Formula	Space group	Method	Result
Ga19Sb15P4	R3	r²SCAN	calculated E_gap 0.61 eV
MgTiB₄(101) slab	Pmmm, no. 47	r²SCAN	surface energy γ 2.73 J/m²